First-principles data

r2SCAN meta-GGA run on Mg2Pd3 (C2/m) finished: reflectivity for light of wavelength 450 nm = 57 %, reflectivity for light of wavelength 550 nm = 63 %, reflectivity for light of wavelength 633 nm = 65 %, reflectivity for light of wavelength 650 nm = 65 %
r2SCAN meta-GGA run on Pr-Ni-Sn compound Pr2Ni2Sn (No. 71) finished: reflectivity for light of wavelength 450 nm = 48 %, reflectivity for light of wavelength 550 nm = 56 %, reflectivity for light of wavelength 633 nm = 57 %, reflectivity for light of wavelength 650 nm = 57 %
r2SCAN meta-GGA run on tantalum vanadium gold nitride (TaV2AuN) (No. 123) finished: reflectivity for light of wavelength 450 nm = 54 %, reflectivity for light of wavelength 550 nm = 52 %, reflectivity for light of wavelength 633 nm = 53 %, reflectivity for light of wavelength 650 nm = 53 %
r²SCAN+U run on MnPtCr2O8 (Cmmm) finished: reflectivity for light of wavelength 450 nm = 26 %, reflectivity for light of wavelength 550 nm = 23 %, reflectivity for light of wavelength 633 nm = 20 %, reflectivity for light of wavelength 650 nm = 20 %
r2SCAN meta-GGA run on LaYPdGa (Amm2) finished: reflectivity for light of wavelength 450 nm = 43 %, reflectivity for light of wavelength 550 nm = 46 %, reflectivity for light of wavelength 633 nm = 54 %, reflectivity for light of wavelength 650 nm = 54 %
r2SCAN meta-GGA run on uranium iridium boride (UIrB3) (No. 194) finished: reflectivity for light of wavelength 450 nm = 49 %, reflectivity for light of wavelength 550 nm = 51 %, reflectivity for light of wavelength 633 nm = 51 %, reflectivity for light of wavelength 650 nm = 52 %
r2SCAN meta-GGA run on Ca-In-Sn compound CaIn6Sn (No. 123) finished: reflectivity for light of wavelength 450 nm = 83 %, reflectivity for light of wavelength 550 nm = 82 %, reflectivity for light of wavelength 633 nm = 83 %, reflectivity for light of wavelength 650 nm = 83 %
r2SCAN meta-GGA run on Sc2MgHfP4 (P2/m) finished: reflectivity for light of wavelength 450 nm = 39 %, reflectivity for light of wavelength 550 nm = 44 %, reflectivity for light of wavelength 633 nm = 42 %, reflectivity for light of wavelength 650 nm = 42 %
r2SCAN meta-GGA run on vanadium manganese germanide (V6MnGe) (No. 200) finished: reflectivity for light of wavelength 450 nm = 56 %, reflectivity for light of wavelength 550 nm = 63 %, reflectivity for light of wavelength 633 nm = 64 %, reflectivity for light of wavelength 650 nm = 64 %
r2SCAN meta-GGA run on hafnium niobium germanide (Hf2NbGe6) (No. 21) finished: reflectivity for light of wavelength 450 nm = 59 %, reflectivity for light of wavelength 550 nm = 56 %, reflectivity for light of wavelength 633 nm = 58 %, reflectivity for light of wavelength 650 nm = 58 %
r2SCAN meta-GGA run on ZrGaGe (Cmcm) finished: reflectivity for light of wavelength 450 nm = 55 %, reflectivity for light of wavelength 550 nm = 53 %, reflectivity for light of wavelength 633 nm = 49 %, reflectivity for light of wavelength 650 nm = 49 %
r2SCAN meta-GGA run on Sc-Pd-Pt-Al compound ScPdPtAl (No. 216) finished: reflectivity for light of wavelength 450 nm = 34 %, reflectivity for light of wavelength 550 nm = 38 %, reflectivity for light of wavelength 633 nm = 66 %, reflectivity for light of wavelength 650 nm = 69 %
r2SCAN meta-GGA run on Zn-Ga-Al compound Zn2Ga3Al7 (No. 10) finished: reflectivity for light of wavelength 450 nm = 90 %, reflectivity for light of wavelength 550 nm = 90 %, reflectivity for light of wavelength 633 nm = 89 %, reflectivity for light of wavelength 650 nm = 89 %
r2SCAN meta-GGA run on strontium palladium silicide (Sr3Pd20Si6) (No. 225) finished: reflectivity for light of wavelength 450 nm = 45 %, reflectivity for light of wavelength 550 nm = 48 %, reflectivity for light of wavelength 633 nm = 59 %, reflectivity for light of wavelength 650 nm = 60 %
r2SCAN meta-GGA run on Sc4CoGe8 (Pmm2) finished: reflectivity for light of wavelength 450 nm = 52 %, reflectivity for light of wavelength 550 nm = 51 %, reflectivity for light of wavelength 633 nm = 52 %, reflectivity for light of wavelength 650 nm = 53 %
r2SCAN meta-GGA run on lanthanum rhodium germanide (LaRh6Ge4) (No. 187) finished: reflectivity for light of wavelength 450 nm = 52 %, reflectivity for light of wavelength 550 nm = 51 %, reflectivity for light of wavelength 633 nm = 55 %, reflectivity for light of wavelength 650 nm = 56 %